diamond cubic Si, N_i–N_i complex, charge 0, C2h symmetry, local vibrational mode: the 2nd highest of 8, shared by the defect's N and N
functional: r²SCAN
harmonic wavenumber: 976 cm-1
harmonic wavenumber (64-site cell, one k-point): 979 cm-1
harmonic wavenumber (¹⁵N in place of ¹⁴N at both of the defect's N): 950 cm-1